Q: What does r²SCAN give for a Ga atom (neighbours O at 1.91, 1.95, 1.98 and 2.02 Å; H at 1.67 Å; nearest metal Ga at 2.89 Å; 1.67 Å from the defect) at an O vacancy holding one H (charge +1; as H on metal; the missing O was bonded to 2 Ga and 1 Zn; nearest metals Ga at 1.9 Å, Zn at 1.9 Å, Ga at 2.4 Å, Ga at 2.4 Å and Ga at 3.4 Å) in amorphous InGaZnO_x (In/Ga/Zn molar ratio 2/1/1) (remark: not checked against measurements; a learned potential made the glass; without the cell's charged background, about 0.2 eV higher per unit of positive charge; with the core hole its sign may differ)?
A: The initial-state Ga 1s binding-energy shift (relative to its element's mean in the defect-free film) is 0.69 eV and the initial-state Ga 1s binding-energy shift (relative to the same atom without the defect) is 0.43 eV.